r²SCAN+rVV10, from the optical spectrum gives Pb$_{3}$SbTe$_{2}$ in Immm, No. 71 a Drude plasma energy ħω_p of 4.02 eV.
r²SCAN+U predicts that GaMoO$_{3}$ in P6$_{3}$/mmc, No. 194 has a ρ of 6.33 g/cm3 and a signed distance to the hull of all other phases (positive above) of -7 meV atom⁻¹.
r²SCAN predicts that TiTaVO$_{6}$ in P4$_{2}$nm, No. 102 has a ρ of 6.41 g/cm3, a signed distance to the hull of all other phases (positive above) of 7 meV atom⁻¹ and an atomization energy per atom of 6.86 eV atom⁻¹.
r²SCAN+rVV10 predicts that Ca$_{2}$Ge$_{3}$Cl$_{2}$F$_{12}$ in P1, No. 1 has a ρ of 3.21 g/cm3, a signed distance to the hull of all other phases (positive above) of 45 meV atom⁻¹ and an atomization energy per atom of 4.49 eV atom⁻¹.